Simulation summary

reaction AlH3(N(CH3)3)* → AlH2(N(CH3)3)* + H* on Al/Co-terminated CoAl(110) precovered with 3.3 PF3 per nm², 0.91 nm² cell by RPBE//rev-vdW-DF2 → forward barrier E_a,fwd, referenced to the adsorbed reactant 0.03 eV, transition-state energy referenced to the vapor-phase reactant -1.96 eV, coverage-induced shift of the transition-state energy from its clean-surface value, both relative to the gas phase 0.48 eV
elementary step Ru(CO)5* → Ru(CO)4* + CO* over the Al termination of RuAl(100) in the presence of preadsorbed hydrogen (16.1 atoms/nm²), 1.61 nm² cell by r2SCAN+rVV10//rev-vdW-DF2 (remark: the same calculation in rev-vdW-DF2 missed its lab check on clean surfaces' barriers) → forward barrier E_a,fwd, referenced to the adsorbed reactant 1.20 eV, coverage-induced shift of the transition-state energy from its clean-surface value, both relative to the gas phase -0.16 eV
surface reaction Si3H8* → SiH3SiH2SiH2* + H* on CsCl-type RuSi (110), Ru/Si-terminated, carrying 12.3 F per nm² beforehand, 0.97 nm² cell by r2SCAN+rVV10//rev-vdW-DF2 (remark: the same calculation in rev-vdW-DF2 missed its lab check on clean surfaces' barriers; the surface itself rearranges; the layer rearranges into a lower form than its reference; an adsorbed state may be short-lived; it may split as it lands; the layer has a lower arrangement that the search missed; counts from the reactant's rearranged layer; may include a further rebuilding of the surface) → forward barrier E_a,fwd, referenced to the adsorbed reactant 0.45 eV
the reaction SiI3OH* → SiI3* + OH* on Si-terminated hexagonal MoSi2(10-11) by rev-vdW-DF2 (remark: this method missed its lab check; the surface itself rearranges) → forward barrier E_a,fwd, referenced to the adsorbed reactant 0.77 eV, transition-state energy referenced to the vapor-phase reactant -0.05 eV
reaction Zr(MeCp)2(CH3)* → Zr(MeCp)2* + CH3* on Al-terminated D023-ZrAl3(110) by RPBE//rev-vdW-DF2 → forward barrier E_a,fwd, referenced to the adsorbed reactant 0.60 eV
formation of CH3* and OH* from CH3OH* on molybdenum (321) precovered with CH2CHCH2 at an areal density of 2.7 × 10¹⁴ cm⁻², 1.11 nm² cell by RPBE//rev-vdW-DF2 (remark: a structure isn't fully relaxed; the reactant is unbound in this method, so this means little) → forward barrier E_a,fwd, referenced to the adsorbed reactant 0.78 eV
reaction Cu(P(CH3)3)(Cp)* → Cu(Cp)* + P(CH3)3* on Al-terminated θ-CuAl2(001) precovered with 2.7 CH3CH(CH2)CH3 per nm², 1.83 nm² cell by RPBE//rev-vdW-DF2 (remark: the surface itself rearranges; a bond is so stretched that an adsorbate may be little more than its pieces; the layer rearranges into a higher form than its reference, and a lower one may exist; the search may have missed a lower arrangement of the layer; the reactant is unbound in this method, so this means little) → forward barrier E_a,fwd, referenced to the adsorbed reactant 0.46 eV
elementary step Ni(CO)4* → Ni(CO)3* + CO* over the Ni/Si termination of NiSi(111) after deposition of 7.8 Ni atoms per nm², 1.16 nm² cell by rev-vdW-DF2 (remark: this method missed its lab check on clean surfaces' barriers; an adsorbed state may be short-lived; it may split as it lands; the saddle is mainly another motion than the bond's breaking) → forward barrier E_a,fwd, referenced to the adsorbed reactant 0.05 eV